DFT results

* Σ3 twist (110) molybdenum grain boundary with an impurity O atom occupying interstice 1: PET-MAD (a learned potential, grain ang: 16, relaxed ang: 12) grain boundary segregation energy per defect -1.91 eV, EGB -0.813 J/m^2, excess free volume 0.287 angstrom
* a Σ7(123) grain boundary in Mo, second form, with C in hole 2: r²SCAN (our DFT code, relaxing) grain boundary segregation energy per defect -1.85 eV, excess free volume 0.356 angstrom, RA 0.8718 fΩ m²
* As hopping along Si³⁺-O-Si⁴⁺ at a Si(110)/SiO2 interface, model A (across 6: Si-O-Si 131°): r²SCAN (VASP, relaxed, arrangements: 3, test path: True) net energy change on hopping 0.282 eV, migration barrier 0.747 eV
* B for Si in plane 2 (site 4, with 2 Ti and 3 Si as neighbours) at a contact of amorphous Ti0.50(Si,Ge)0.50 on Si0.5Ge0.5, sample 13: r²SCAN (VASP, relaxed) impurity segregation energy from the bulk 0.343 eV, electron SBH shift 0.0712 eV, extra volume due to the impurity atom -13.5 Å3
* Ru(20-23) GB with O_i at site 3: DFT (r2SCAN) grain boundary segregation energy per defect -1.04 eV, EGB 1.22 J/m^2, excess free volume 0.517 angstrom, RA 0.9798 fΩ m²
* chemisorbed O on 1 ML of Mg on Re-covered Al(111): PET-MAD (a learned potential) O adsorption energy at 1/4 ML coverage -5.13 eV, adsorption energy E_ads of the O added between 1/4 and 1/2 ML -4.85 eV, E_ads(O) from 1/2 to 1 ML -2.61 eV, surface-normal vibrational wavenumber of O at 1/4 ML 423 cm-1
* Al for Si in the film (site 1, with 2 Ti and 4 Si as neighbours) at a contact of amorphous Ti0.50Si0.50 on Si, sample 6: HSE06 with spin–orbit coupling impurity segregation energy from the bulk -1.44 eV, electron SBH shift 0.152 eV
* B diffusion step along O-Si⁴⁺-O (site 63, θ(Si-O-Si) = 127°, 147°) in an amorphous SiO2 network with a VO defect: hybrid DFT (HSE06) formation energy with respect to the atom in crystalline silicon 3.72 eV, net energy change on hopping -1.62 eV, migration barrier 0.817 eV